Simulation summary

compound	case	method	density of states N(E) averaged over approximately E_F ± 0.2 eV [states/eV per atom]	largest atomic spin magnetic moment [μB]	largest absolute orbital contribution to an atom's magnetic moment [μB]
hexagonal Tb2O3	+1% biaxial strain in the (0001) plane	PBEsol+SOC	2.635	5.749	1.609